Simulation summary

Within PBEsol+DMFT, WMo2CrN4 (space group P-6m2) is found to have a largest lasting moment of a d shell in the paramagnet of 0.587 μB and a largest instantaneous moment of a d shell of 1.987 μB.
TlMnSbI6 (space group P312, #149) was studied in PBEsol+DMFT, where its largest lasting moment of a d shell in the paramagnet equals 4.871 μB and its largest instantaneous moment of a d shell equals 4.884 μB.
A Mn-on-Ir substitution in FeIr2Zn (space group P4/mmm, #123) (1 in 16) was studied in PBEsol+DMFT, where its largest lasting moment of a d shell in the paramagnet equals 3.148 μB and its largest instantaneous moment of a d shell equals 3.398 μB.
ScHfIrCo (space group F-43m, #216) was studied in PBEsol+DMFT, where its largest lasting moment of a d shell in the paramagnet equals 0.612 μB, its largest instantaneous moment of a d shell equals 1.496 μB and its mass enhancement of the quasiparticles equals 1.817.
A neutral Si-on-Mg antisite in MgNiSi3 (space group I4mm) (25-atom cell) was studied in PBEsol+DMFT, where its largest lasting moment of a d shell in the paramagnet equals 0.035 μB and its largest instantaneous moment of a d shell equals 0.951 μB.
A Sb-on-Te substitution in WMo3Se6Te2 (space group Pmm2, #25) (1 in 4) was studied in PBEsol+DMFT, where its largest lasting moment of a d shell in the paramagnet equals 0.112 μB and its largest instantaneous moment of a d shell equals 1.770 μB.
Within PBEsol+DMFT, Mo2N3 (space group Cm) is found to have a largest lasting moment of a d shell in the paramagnet of 0.000 μB, a largest instantaneous moment of a d shell of 1.668 μB and a mass enhancement of the quasiparticles of 1.022.
A Mn-on-Ni substitution (4-fold site) in Ca2CoNi3As4 (space group C222, #21) (1 in 9) was studied in PBEsol+DMFT, where its largest lasting moment of a d shell in the paramagnet equals 3.389 μB and its largest instantaneous moment of a d shell equals 3.575 μB.
MnAlF5 (space group Cmcm) was studied in PBEsol+DMFT, where its largest lasting moment of a d shell in the paramagnet equals 4.924 μB and its largest instantaneous moment of a d shell equals 4.931 μB.
A S-on-O substitution (2-fold site) in NiZnGeO4 (space group Cmcm, #63) (1 in 16) was studied in PBEsol+DMFT (remark: not the ground state), where its largest lasting moment of a d shell in the paramagnet equals 1.890 μB and its largest instantaneous moment of a d shell equals 1.919 μB.
MgRh2Ni (space group I-4m2, #119) was studied in PBEsol+DMFT, where its largest lasting moment of a d shell in the paramagnet equals 0.154 μB and its largest instantaneous moment of a d shell equals 1.178 μB.
Within PBEsol+DMFT, a sheet of TiCl2 (space group Fmm2) (1 layer) is found to have a largest lasting moment of a d shell in the paramagnet of 0.000 μB and a largest instantaneous moment of a d shell of 1.546 μB.
Within PBEsol+DMFT, a Fe-on-Co substitution (6-fold site) in Sc3Co2In4 (space group P-6, #174) (1 in 6) is found to have a largest lasting moment of a d shell in the paramagnet of 2.031 μB and a largest instantaneous moment of a d shell of 2.354 μB.
FeCo2Al3 (space group P4/mmm, #123) was studied in PBEsol+DMFT, where its largest lasting moment of a d shell in the paramagnet equals 0.485 μB, its largest instantaneous moment of a d shell equals 1.679 μB and its mass enhancement of the quasiparticles equals 1.544.
Within PBEsol+DMFT, Ru4Co4Ni3Rh (space group Fmm2, #42) is found to have a largest lasting moment of a d shell in the paramagnet of 0.887 μB, a largest instantaneous moment of a d shell of 1.666 μB and a mass enhancement of the quasiparticles of 1.921.
Within PBEsol+DMFT, a neutral N-site vacancy (next to 2 Cr, 1 Hf and 3 Zr) in HfZr2Cr2N5 (space group C2/m, #12) (30-atom cell) is found to have a largest lasting moment of a d shell in the paramagnet of 2.757 μB and a largest instantaneous moment of a d shell of 3.135 μB.
Within PBEsol+DMFT, Ti8Ir2Ga (space group C2/m, #12) is found to have a largest lasting moment of a d shell in the paramagnet of 0.218 μB, a largest instantaneous moment of a d shell of 1.657 μB and a mass enhancement of the quasiparticles of 1.213.
A Mn-on-Cu substitution (site 2 of 2) in Y2Cu2Te (space group P-6m2, #187) (12.5% Mn) was studied in PBEsol+DMFT, where its largest lasting moment of a d shell in the paramagnet equals 2.996 μB and its largest instantaneous moment of a d shell equals 3.259 μB.
A neutral Sr-site vacancy in SrNbO3 (space group R-3c, #167) (40-atom cell) was studied in PBEsol+DMFT, where its largest lasting moment of a d shell in the paramagnet equals 0.130 μB and its largest instantaneous moment of a d shell equals 1.457 μB.
Within PBEsol+DMFT, LaNi2GeSb (space group P4/nmm, #129) is found to have a largest lasting moment of a d shell in the paramagnet of 0.063 μB, a largest instantaneous moment of a d shell of 0.986 μB and a mass enhancement of the quasiparticles of 1.205.
Within PBEsol+DMFT, Zn substituting for Mn in Ta2CrMn3 (space group R-3m) (16.7% Zn) is found to have a largest lasting moment of a d shell in the paramagnet of 1.019 μB and a largest instantaneous moment of a d shell of 2.242 μB.
Within PBEsol+DMFT, FeSn2 (space group I4/mcm) (remark: not the ground state) is found to have a largest lasting moment of a d shell in the paramagnet of 1.449 μB and a largest instantaneous moment of a d shell of 2.150 μB.
A neutral Al-on-Cr antisite in TiCrAlC (space group P-6m2, #187) (32-atom cell) was studied in PBEsol+DMFT, where its largest lasting moment of a d shell in the paramagnet equals 0.657 μB and its largest instantaneous moment of a d shell equals 2.018 μB.
Within PBEsol+DMFT, a neutral Y-site vacancy in YMnCo4 (space group F-43m, #216) (24-atom cell) is found to have a largest lasting moment of a d shell in the paramagnet of 3.912 μB and a largest instantaneous moment of a d shell of 4.004 μB.
a (100)-oriented DyFe4Si2 surface (space group P4_2/mnm, #136) (3.5 Å film) was studied in PBEsol+DMFT, where its largest lasting moment of a d shell in the paramagnet equals 2.274 μB and its largest instantaneous moment of a d shell equals 2.600 μB.
NiRh2S4 (space group I41/amd) was studied in PBEsol+DMFT, where its largest lasting moment of a d shell in the paramagnet equals 0.170 μB and its largest instantaneous moment of a d shell equals 1.204 μB.
Fe4NiGa2 (space group R-3m) was studied in PBEsol+DMFT, where its largest lasting moment of a d shell in the paramagnet equals 2.071 μB and its largest instantaneous moment of a d shell equals 2.477 μB.
Within PBEsol+DMFT, cubic perovskite BaNbO3 (space group Pm-3m) is found to have a largest lasting moment of a d shell in the paramagnet of 0.200 μB and a largest instantaneous moment of a d shell of 1.489 μB.
Within PBEsol+DMFT, Ga substituting for As in CaNi2SiAs (space group I4mm) (1 in 5) is found to have a largest lasting moment of a d shell in the paramagnet of 0.073 μB and a largest instantaneous moment of a d shell of 0.968 μB.
Within PBEsol+DMFT, MnCo4Ge6 (space group I-42m, #121) is found to have a largest lasting moment of a d shell in the paramagnet of 3.953 μB and a largest instantaneous moment of a d shell of 4.040 μB.
A neutral Fe-site vacancy in Ba3SrFe2O9 (space group P-3m1, #164) (45-atom cell) was studied in PBEsol+DMFT (remark: not the ground state), where its largest lasting moment of a d shell in the paramagnet equals 2.891 μB and its largest instantaneous moment of a d shell equals 3.157 μB.
Within PBEsol+DMFT, a sheet of VSnS4 (space group C2/m) (2 layers) is found to have a largest lasting moment of a d shell in the paramagnet of 0.657 μB, a largest instantaneous moment of a d shell of 1.855 μB and a mass enhancement of the quasiparticles of 1.530.